First-principles data

When a surface Zn atom (bonded to 3 O, and to I of the adsorbate; 1.2 Å below the adsorbate-free surface's top heavy atom; one of 2 alike) beside reacted SiH2I2 (split into SiH2 (on O) and 2 × I (on Zn)) on hydroxylated wurtzite ZnO(0001) with a bridging OH density of 5.6 × 10¹⁴ cm⁻² (coverage 0.92 per nm²) is calculated with PBEsol ΔSCF on r2SCAN+rVV10 geometries (remark: its lab check passed, but had no case like this; the slab has an unscreened polarization field; the slab's own field lowers the top's lines by roughly 0.2 eV against the substrate's; other products may be lower), the zinc 2p3/2 core-electron binding energy shift (ΔCEBE) from the same level in the substrate is 0.31 eV. When an O atom (bonded to 3 In at 2.04 to 2.14 Å) in amorphous indium-gallium oxide (1:1 In:Ga) (defect-free, quenched sample 5) is calculated with r2SCAN with semicore states (remark: such values missed their lab check; a learned potential made the glass), the NQCC C_Q for ¹⁷O is 6.50 MHz. We ran LAK on r2SCAN geometries on an O atom (bonded to 2 Ga and 1 Zn; 3.45 Å from the defect) at interstitial H (charge +1; as a hydroxyl; nearest metals Ga at 2.6 Å, In at 2.7 Å, In at 2.7 Å, Zn at 3.2 Å and Ga at 3.2 Å) in amorphous In-Ga-Zn-O (In:Ga:Zn = 2:3:1) (remark: such values missed their lab check; a learned potential made the glass; includes a lasting rearrangement of the glass) and found that its NQCC C_Q for ¹⁷O is 5.30 MHz. We ran r2SCAN ΔSCF on r2SCAN+rVV10 geometries on a C atom (in C4FeO4; bonded to O and Fe; one of 4 alike) of the adsorbed product of the step Fe(CO)5 → Fe(CO)4* + CO on hydroxylated monoclinic HfO2(-111) surface (2.3 terminal OH/nm², 2.3 bridging OH/nm²) (coverage 0.76 per nm²) (remark: not checked against measurements; the product may have lower forms) and found that its initial-state part of the C 1s shift (relative to C bonded to O and Fe in gaseous Fe(CO)5, a mean over 5 such atoms) is -0.30 eV. When a surface N atom (bonded to H and 2 Si; 0.3 Å below the adsorbate-free surface's top heavy atom) beside reacted SiH(NMe2)3 (split into C6H18N3Si (on N and Si) and H (on N)) on β-Si3N4 (0001) surface without adsorbates (coverage 0.67 per nm²) is calculated with PBEsol ΔSCF on r2SCAN+rVV10 geometries (remark: its lab check passed, but had no case like this; the surface is metastable, as it has a lower form; other products may be lower), the N 1s core ionization energy (relative to the vacuum level of the surface with no adsorbate, calibrated using one experimental peak) is 403.69 eV and the nitrogen 1s core-electron binding energy shift (ΔCEBE) from the same level in the substrate is 0.88 eV. We ran harmonic transition-state theory on RPBE//rev-vdW-DF2 on the reaction CH2CO* → CH2C* + O* on Ir(100) and found that its log10 of the rate constant of the forward reaction in s⁻¹ at 200 °C is 4.8, its log10 of the rate constant of the forward reaction in s⁻¹ at 300 °C is 6.3, its log10 of the rate constant of the forward reaction in s⁻¹ at 400 °C is 7.3, its log10 of the reverse rate coefficient in s⁻¹ per surface site at 300 °C, for unit coverages of the reacting species is 6.4 and its log10 of the reactive sticking coefficient at 300 °C is -1.0. We ran harmonic transition-state theory on optB88-vdW//rev-vdW-DF2 on the reaction Ru(CH3CH)Cp(CO)2* → RuCp(CO)2* + CH3CH* on Ru(10-11) (remark: the same calculation in rev-vdW-DF2 missed its lab check on barriers; a lower path, on which other bonds change too, may exist) and found that its log10 of the reverse rate coefficient in s⁻¹ per surface site at 300 °C, for unit coverages of the reacting species is 7.6. When the gas-phase dissociative ionization e⁻ + MoCp(OH)2 → Mo(OH)2 + Cp⁺ + 2 e⁻ is calculated with CCSD(T)//ωB97X-D3(BJ) (remark: not checked against measurements; a large triples correction; a ground state's spin is unsure), the thermochemical reaction threshold ΔE(0 K) is 12.06 eV. We ran r2SCAN+rVV10 on one P atom on free-standing monolayer 1H-MoS2 with O in place of one S of the upper face (at the transition state for passing through) (remark: bonds of the sheet break open) and found that its theoretical band gap at Γ for a periodic sheet of 81 atoms is 0.31 eV. We ran HSE06 on r2SCAN geometries on a Zn atom (bonded to 4 O and 1 H; to 5 O without the defect; 1.78 Å from the defect) at an O vacancy holding one H (charge +1; as H on metal; the missing O was bonded to 1 Ga and 3 Zn; nearest metals Zn at 1.7 Å, Zn at 2.0 Å, Ga at 2.1 Å, Zn at 2.9 Å and Ga at 3.4 Å) in amorphous Ga-Zn oxide (Ga:Zn = 1:1) (remark: such values missed their lab check; a learned potential made the glass) and found that its ⁶⁷Zn quadrupole coupling constant (C_Q) is -17.6 MHz. We ran B3LYP-D4/C-PCM with 12 explicit outer waters on the [Y(C4H5O6)(H2O)6]2+ cation in aqueous media (dodecahedral, singlet, ligand bound by 1 alcohol OH and 1 carboxyl O, protonated at alcohol O, carboxyl O and coordinated alcohol O; ligand, in any protonation state: L-tartrate) and found that its mean length of the Y–O bonds to the ligand's carboxyl donors is 2.331 Å, its d_mean(Y–OH_alc) is 2.421 Å, its d_avg(Y–OH₂) is 2.406 Å, its number of hydrogen bonds accepted from the solute by outer-shell water molecules is 9 and its number of hydrogen bonds donated to the solute by outer-shell water molecules is 4. We ran TASK on r2SCAN+rVV10 geometries on a ferroelectric Pca2_1 ZrO2(111) film sandwiched between Ru(0001) electrodes under short-circuit conditions (6 cation planes thick, hcp Ru strained to fit the film, abrupt single-domain model, polarization counted from cubic fluorite, with 1/2 F added for each outermost cation at its top interface, polarized toward the top interface) (remark: the same calculation in HSE06 missed its lab check; rough, as the potential in the film isn't linear; the film became distorted at an interface) and found that its electron barrier Φe at the interface with negative bound polarization charge is 2.09 eV, its electron Schottky barrier height with polarization pointing toward the interface is 2.33 eV, its hole barrier height for polarization directed away from the interface is 3.09 eV and its EF − EV at the interface that the polarisation points towards is 2.85 eV.